Simulation summary

Within scalar-relativistic r2SCAN, the isolated neutral Ga–Rh diatomic system (lab energies for Ga on stationary Rh, classical scattering off the repulsive wall of the lowest electronic state found) (remark: not checked against measurements) is found to have a stopping cross section due to elastic nuclear collisions at 168 eV of 343 eV Å², a stopping cross section due to elastic nuclear collisions at 503 eV of 654 eV Å², a stopping cross section due to elastic nuclear collisions at 1678 eV of 1190 eV Å² and a stopping cross section due to elastic nuclear collisions at 5033 eV of 1930 eV Å². the isolated neutral O–Mo diatomic system (lab energies for Mo on stationary O, classical scattering off the repulsive wall of the lowest electronic state found) was studied in scalar-relativistic r2SCAN (remark: not checked against measurements), where its stopping cross section due to elastic nuclear collisions at 700 eV equals 427 eV Å², its stopping cross section due to elastic nuclear collisions at 2099 eV equals 806 eV Å², its stopping cross section due to elastic nuclear collisions at 6997 eV equals 1370 eV Å² and its stopping cross section due to elastic nuclear collisions at 20992 eV equals 1850 eV Å². Within scalar-relativistic r2SCAN, the isolated neutral F–Cl diatomic system (lab energies for F on stationary Cl, classical scattering off the repulsive wall of the lowest electronic state found) (remark: not checked against measurements) is found to have a stopping cross section due to elastic nuclear collisions at 154 eV of 144 eV Å², a stopping cross section due to elastic nuclear collisions at 461 eV of 260 eV Å², a stopping cross section due to elastic nuclear collisions at 1536 eV of 385 eV Å² and a stopping cross section due to elastic nuclear collisions at 4608 eV of 459 eV Å². Within scalar-relativistic r2SCAN, the isolated neutral V–Tc diatomic system (lab energies for V on stationary Tc, classical scattering off the repulsive wall of the lowest electronic state found) (remark: not checked against measurements) is found to have a stopping cross section due to elastic nuclear collisions at 152 eV of 239 eV Å², a stopping cross section due to elastic nuclear collisions at 456 eV of 476 eV Å², a stopping cross section due to elastic nuclear collisions at 1520 eV of 916 eV Å² and a stopping cross section due to elastic nuclear collisions at 4561 eV of 1410 eV Å². Within scalar-relativistic r2SCAN, the isolated neutral Ne–Xe diatomic system (lab energies for Xe on stationary Ne, classical scattering off the repulsive wall of the lowest electronic state found) (remark: this method missed its lab check on noble gases' repulsion below 80 eV) is found to have a stopping cross section due to elastic nuclear collisions at 751 eV of 627 eV Å², a stopping cross section due to elastic nuclear collisions at 2252 eV of 1120 eV Å², a stopping cross section due to elastic nuclear collisions at 7506 eV of 1840 eV Å² and a stopping cross section due to elastic nuclear collisions at 22519 eV of 2570 eV Å². the isolated neutral Y–Cd diatomic system (lab energies for Cd on stationary Y, classical scattering off the repulsive wall of the lowest electronic state found) was studied in scalar-relativistic r2SCAN (remark: not checked against measurements), where its stopping cross section due to elastic nuclear collisions at 226 eV equals 565 eV Å², its stopping cross section due to elastic nuclear collisions at 679 eV equals 1060 eV Å², its stopping cross section due to elastic nuclear collisions at 2264 eV equals 2010 eV Å² and its stopping cross section due to elastic nuclear collisions at 6793 eV equals 3200 eV Å². the isolated neutral Al–Se diatomic system (lab energies for Al on stationary Se, classical scattering off the repulsive wall of the lowest electronic state found) was studied in scalar-relativistic r2SCAN (remark: not checked against measurements; the basis may hold a barely bound electron too tightly), where its stopping cross section due to elastic nuclear collisions at 1342 eV equals 484 eV Å² and its stopping cross section due to elastic nuclear collisions at 4025 eV equals 666 eV Å². Within scalar-relativistic r2SCAN, the isolated neutral Sr–Ru diatomic system (lab energies for Ru on stationary Sr, classical scattering off the repulsive wall of the lowest electronic state found) (remark: not checked against measurements) is found to have a stopping cross section due to elastic nuclear collisions at 215 eV of 485 eV Å², a stopping cross section due to elastic nuclear collisions at 646 eV of 964 eV Å², a stopping cross section due to elastic nuclear collisions at 2154 eV of 1830 eV Å² and a stopping cross section due to elastic nuclear collisions at 6461 eV of 2850 eV Å². Within scalar-relativistic r2SCAN, the isolated neutral Si–Os diatomic system (lab energies for Os on stationary Si, classical scattering off the repulsive wall of the lowest electronic state found) (remark: not checked against measurements) is found to have a stopping cross section due to elastic nuclear collisions at 777 eV of 674 eV Å², a stopping cross section due to elastic nuclear collisions at 2332 eV of 1270 eV Å², a stopping cross section due to elastic nuclear collisions at 7773 eV of 2220 eV Å² and a stopping cross section due to elastic nuclear collisions at 23320 eV of 3390 eV Å². Within scalar-relativistic r2SCAN, an isolated pair of neutral P and Sn atoms (lowest electronic state found, classical scattering by the repulsive part of the potential, P striking Sn at rest, by laboratory energy) (remark: not checked against measurements) is found to have a stopping cross section due to elastic nuclear collisions at 126 eV of 166 eV Å², a stopping cross section due to elastic nuclear collisions at 378 eV of 300 eV Å², a stopping cross section due to elastic nuclear collisions at 1261 eV of 526 eV Å² and a stopping cross section due to elastic nuclear collisions at 3783 eV of 755 eV Å². the isolated neutral He–O diatomic system (lab energies for O on stationary He, classical scattering off the repulsive wall of the lowest electronic state found) was studied in scalar-relativistic r2SCAN (remark: not checked against measurements), where its stopping cross section due to elastic nuclear collisions at 500 eV equals 87.2 eV Å², its stopping cross section due to elastic nuclear collisions at 1499 eV equals 124 eV Å², its stopping cross section due to elastic nuclear collisions at 4997 eV equals 133 eV Å² and its stopping cross section due to elastic nuclear collisions at 14991 eV equals 102 eV Å². the isolated neutral Co–Br diatomic system (lab energies for Co on stationary Br, classical scattering off the repulsive wall of the lowest electronic state found) was studied in scalar-relativistic r2SCAN (remark: not checked against measurements), where its stopping cross section due to elastic nuclear collisions at 174 eV equals 311 eV Å², its stopping cross section due to elastic nuclear collisions at 521 eV equals 594 eV Å², its stopping cross section due to elastic nuclear collisions at 1738 eV equals 1090 eV Å² and its stopping cross section due to elastic nuclear collisions at 5213 eV equals 1650 eV Å². Within scalar-relativistic r2SCAN, the isolated neutral C–Ge diatomic system (lab energies for Ge on stationary C, classical scattering off the repulsive wall of the lowest electronic state found) (remark: not checked against measurements) is found to have a stopping cross section due to elastic nuclear collisions at 705 eV of 368 eV Å², a stopping cross section due to elastic nuclear collisions at 2114 eV of 607 eV Å², a stopping cross section due to elastic nuclear collisions at 7047 eV of 958 eV Å² and a stopping cross section due to elastic nuclear collisions at 21141 eV of 1200 eV Å². the isolated neutral N–Re diatomic system (lab energies for Re on stationary N, classical scattering off the repulsive wall of the lowest electronic state found) was studied in scalar-relativistic r2SCAN (remark: not checked against measurements), where its stopping cross section due to elastic nuclear collisions at 1429 eV equals 489 eV Å², its stopping cross section due to elastic nuclear collisions at 4288 eV equals 927 eV Å², its stopping cross section due to elastic nuclear collisions at 14294 eV equals 1600 eV Å² and its stopping cross section due to elastic nuclear collisions at 42882 eV equals 2300 eV Å². Within scalar-relativistic r2SCAN, the isolated neutral Si–Ir diatomic system (lab energies for Si on stationary Ir, classical scattering off the repulsive wall of the lowest electronic state found) (remark: not checked against measurements) is found to have a stopping cross section due to elastic nuclear collisions at 115 eV of 98.3 eV Å², a stopping cross section due to elastic nuclear collisions at 344 eV of 187 eV Å², a stopping cross section due to elastic nuclear collisions at 1146 eV of 329 eV Å² and a stopping cross section due to elastic nuclear collisions at 3438 eV of 502 eV Å². Within scalar-relativistic r2SCAN, the isolated neutral Cu–Y diatomic system (lab energies for Y on stationary Cu, classical scattering off the repulsive wall of the lowest electronic state found) (remark: not checked against measurements) is found to have a stopping cross section due to elastic nuclear collisions at 240 eV of 446 eV Å², a stopping cross section due to elastic nuclear collisions at 720 eV of 844 eV Å², a stopping cross section due to elastic nuclear collisions at 2399 eV of 1600 eV Å² and a stopping cross section due to elastic nuclear collisions at 7197 eV of 2540 eV Å². an isolated pair of neutral Cu atoms (lowest electronic state found, classical scattering by the repulsive part of the potential, Cu striking Cu at rest, by laboratory energy) was studied in scalar-relativistic r2SCAN (remark: not checked against measurements), where its stopping cross section due to elastic nuclear collisions at 200 eV equals 345 eV Å², its stopping cross section due to elastic nuclear collisions at 600 eV equals 650 eV Å², its stopping cross section due to elastic nuclear collisions at 2000 eV equals 1140 eV Å² and its stopping cross section due to elastic nuclear collisions at 6000 eV equals 1770 eV Å². the isolated neutral Ge–Hg diatomic system (lab energies for Ge on stationary Hg, classical scattering off the repulsive wall of the lowest electronic state found) was studied in scalar-relativistic r2SCAN (remark: not checked against measurements), where its stopping cross section due to elastic nuclear collisions at 136 eV equals 257 eV Å², its stopping cross section due to elastic nuclear collisions at 409 eV equals 505 eV Å², its stopping cross section due to elastic nuclear collisions at 1362 eV equals 950 eV Å² and its stopping cross section due to elastic nuclear collisions at 4086 eV equals 1580 eV Å². the isolated neutral N–Co diatomic system (lab energies for N on stationary Co, classical scattering off the repulsive wall of the lowest electronic state found) was studied in scalar-relativistic r2SCAN (remark: not checked against measurements), where its stopping cross section due to elastic nuclear collisions at 124 eV equals 70.4 eV Å², its stopping cross section due to elastic nuclear collisions at 371 eV equals 126 eV Å², its stopping cross section due to elastic nuclear collisions at 1238 eV equals 211 eV Å² and its stopping cross section due to elastic nuclear collisions at 3713 eV equals 267 eV Å². the isolated neutral P–Cr diatomic system (lab energies for Cr on stationary P, classical scattering off the repulsive wall of the lowest electronic state found) was studied in scalar-relativistic r2SCAN (remark: not checked against measurements), where its stopping cross section due to elastic nuclear collisions at 268 eV equals 382 eV Å², its stopping cross section due to elastic nuclear collisions at 804 eV equals 689 eV Å², its stopping cross section due to elastic nuclear collisions at 2679 eV equals 1080 eV Å² and its stopping cross section due to elastic nuclear collisions at 8036 eV equals 1460 eV Å². an isolated pair of neutral P and Ge atoms (lowest electronic state found, classical scattering by the repulsive part of the potential, P striking Ge at rest, by laboratory energy) was studied in scalar-relativistic r2SCAN (remark: not checked against measurements), where its stopping cross section due to elastic nuclear collisions at 143 eV equals 195 eV Å², its stopping cross section due to elastic nuclear collisions at 428 eV equals 339 eV Å², its stopping cross section due to elastic nuclear collisions at 1426 eV equals 583 eV Å² and its stopping cross section due to elastic nuclear collisions at 4279 eV equals 818 eV Å². Within scalar-relativistic r2SCAN, an isolated pair of neutral Zn and Hg atoms (lowest electronic state found, classical scattering by the repulsive part of the potential, Zn striking Hg at rest, by laboratory energy) (remark: not checked against measurements) is found to have a stopping cross section due to elastic nuclear collisions at 133 eV of 235 eV Å², a stopping cross section due to elastic nuclear collisions at 398 eV of 452 eV Å², a stopping cross section due to elastic nuclear collisions at 1326 eV of 843 eV Å² and a stopping cross section due to elastic nuclear collisions at 3978 eV of 1410 eV Å². the isolated neutral Tc–Lu diatomic system (lab energies for Tc on stationary Lu, classical scattering off the repulsive wall of the lowest electronic state found) was studied in scalar-relativistic r2SCAN (remark: not checked against measurements), where its stopping cross section due to elastic nuclear collisions at 156 eV equals 329 eV Å², its stopping cross section due to elastic nuclear collisions at 468 eV equals 669 eV Å², its stopping cross section due to elastic nuclear collisions at 1560 eV equals 1330 eV Å² and its stopping cross section due to elastic nuclear collisions at 4679 eV equals 2260 eV Å². Within scalar-relativistic r2SCAN, an isolated pair of neutral As and Kr atoms (lowest electronic state found, classical scattering by the repulsive part of the potential, Kr striking As at rest, by laboratory energy) (remark: not checked against measurements) is found to have a stopping cross section due to elastic nuclear collisions at 212 eV of 470 eV Å², a stopping cross section due to elastic nuclear collisions at 636 eV of 842 eV Å², a stopping cross section due to elastic nuclear collisions at 2118 eV of 1510 eV Å² and a stopping cross section due to elastic nuclear collisions at 6355 eV of 2370 eV Å². Within scalar-relativistic r2SCAN, the isolated neutral Ge–Mo diatomic system (lab energies for Ge on stationary Mo, classical scattering off the repulsive wall of the lowest electronic state found) (remark: not checked against measurements) is found to have a stopping cross section due to elastic nuclear collisions at 176 eV of 377 eV Å², a stopping cross section due to elastic nuclear collisions at 527 eV of 701 eV Å², a stopping cross section due to elastic nuclear collisions at 1757 eV of 1260 eV Å² and a stopping cross section due to elastic nuclear collisions at 5271 eV of 2040 eV Å². Within scalar-relativistic r2SCAN, the isolated neutral Li–Bi diatomic system (lab energies for Li on stationary Bi, classical scattering off the repulsive wall of the lowest electronic state found) (remark: not checked against measurements) is found to have a stopping cross section due to elastic nuclear collisions at 103 eV of 16.0 eV Å², a stopping cross section due to elastic nuclear collisions at 310 eV of 25.8 eV Å², a stopping cross section due to elastic nuclear collisions at 1033 eV of 37.5 eV Å² and a stopping cross section due to elastic nuclear collisions at 3100 eV of 47.1 eV Å². the isolated neutral Co–Sn diatomic system (lab energies for Sn on stationary Co, classical scattering off the repulsive wall of the lowest electronic state found) was studied in scalar-relativistic r2SCAN (remark: not checked against measurements), where its stopping cross section due to elastic nuclear collisions at 301 eV equals 582 eV Å², its stopping cross section due to elastic nuclear collisions at 904 eV equals 1100 eV Å², its stopping cross section due to elastic nuclear collisions at 3014 eV equals 1970 eV Å² and its stopping cross section due to elastic nuclear collisions at 9043 eV equals 3160 eV Å². Within scalar-relativistic r2SCAN, the isolated neutral Zr–Nb diatomic system (lab energies for Nb on stationary Zr, classical scattering off the repulsive wall of the lowest electronic state found) (remark: not checked against measurements) is found to have a stopping cross section due to elastic nuclear collisions at 202 eV of 463 eV Å², a stopping cross section due to elastic nuclear collisions at 606 eV of 918 eV Å², a stopping cross section due to elastic nuclear collisions at 2018 eV of 1710 eV Å² and a stopping cross section due to elastic nuclear collisions at 6055 eV of 2660 eV Å². Within scalar-relativistic r2SCAN, an isolated pair of neutral Xe and La atoms (lowest electronic state found, classical scattering by the repulsive part of the potential, La striking Xe at rest, by laboratory energy) (remark: not checked against measurements) is found to have a stopping cross section due to elastic nuclear collisions at 206 eV of 706 eV Å², a stopping cross section due to elastic nuclear collisions at 617 eV of 1270 eV Å², a stopping cross section due to elastic nuclear collisions at 2058 eV of 2250 eV Å² and a stopping cross section due to elastic nuclear collisions at 6174 eV of 3550 eV Å². the isolated neutral Ir–Bi diatomic system (lab energies for Bi on stationary Ir, classical scattering off the repulsive wall of the lowest electronic state found) was studied in scalar-relativistic r2SCAN (remark: not checked against measurements), where its stopping cross section due to elastic nuclear collisions at 209 eV equals 636 eV Å², its stopping cross section due to elastic nuclear collisions at 626 eV equals 1280 eV Å², its stopping cross section due to elastic nuclear collisions at 2087 eV equals 2510 eV Å² and its stopping cross section due to elastic nuclear collisions at 6262 eV equals 4350 eV Å². an isolated pair of neutral Ge and La atoms (lowest electronic state found, classical scattering by the repulsive part of the potential, La striking Ge at rest, by laboratory energy) was studied in scalar-relativistic r2SCAN (remark: not checked against measurements), where its stopping cross section due to elastic nuclear collisions at 291 eV equals 661 eV Å², its stopping cross section due to elastic nuclear collisions at 874 eV equals 1220 eV Å², its stopping cross section due to elastic nuclear collisions at 2913 eV equals 2250 eV Å² and its stopping cross section due to elastic nuclear collisions at 8738 eV equals 3550 eV Å². Within scalar-relativistic r2SCAN, an isolated pair of neutral Zr and Pt atoms (lowest electronic state found, classical scattering by the repulsive part of the potential, Pt striking Zr at rest, by laboratory energy) (remark: not checked against measurements) is found to have a stopping cross section due to elastic nuclear collisions at 314 eV of 670 eV Å², a stopping cross section due to elastic nuclear collisions at 942 eV of 1360 eV Å², a stopping cross section due to elastic nuclear collisions at 3139 eV of 2680 eV Å² and a stopping cross section due to elastic nuclear collisions at 9416 eV of 4470 eV Å².